Compound, Symmetry, System, Theory, Result
ZnMgS2, "P-4m2, tetragonal", -, evGW0@PBEsol, calculated direct band gap 4.220 eV
Mg5PbSe6, "C2/m, monoclinic", -, HSE06, calculated direct band gap 3.193 eV
C10H6S2, "P-1, triclinic", at p = 1.5 GPa, LDA, calculated direct band gap 2.339 eV
C6FI2N3O6, "C2, monoclinic", -, HISS+SOC, calculated direct band gap 3.025 eV
CdK2Ge, "Cmcm, orthorhombic", at p = 1 GPa, r2SCAN50, calculated direct band gap 2.405 eV
ZnCd2Mg3Te6, "P-4m2, tetragonal", uniaxial strain ε = +1% along [001], HSE06, calculated direct band gap 2.317 eV; strain energy per atom 0.243 meV atom⁻¹; longitudinal stress in uniaxial tension (+) or compression (−) 0.268 GPa
GaBr2, "C2/m, monoclinic", at p = 3 GPa, GW (G₀W₀@r2SCAN), calculated direct band gap 4.400 eV; median energy of optical transitions 8.850 eV
Rb3KCu2Sb2, Pm, -, BEEF-vdW, calculated direct band gap 1.065 eV
C4H9N7, P21/m, at 6 GPa, HSE06+D3(BJ), calculated direct band gap 5.918 eV
Al6TeO12, "R-3, rhombohedral", -, HSE06, calculated direct band gap 5.682 eV
Na2Al2As3, P21/c, +1.2% biaxial strain in the (010) plane, HISS, calculated direct band gap 2.180 eV
Al5In2P5Sb2, "R3m, rhombohedral", -, HSE06, calculated direct band gap 1.107 eV